Computed values

formula; space group; theory; bulk modulus [GPa]
Al₇Ti; Fm-3m; SevenNet-l3i5 (machine-learned potential); 95